Computed values

## bare Pd(111), surface Pd atom (bonded to 2 H and 9 Pd; 0.1 Å above the adsorbate-free surface's top heavy atom) beside reacted AsH3 (split into As (on Pd) and 3 × H (on Pd)), coverage 0.95 per nm²
PBEsol ΔSCF on r2SCAN+rVV10 geometries results
remark: its lab check passed, but had no case like this; other products may be lower
core-level Pd 3d5/2 binding energy (from the Fermi level, calibrated to one measured line): 335.20 eV
core-level Pd 3d5/2 binding-energy shift (relative to the substrate's own line): 0.11 eV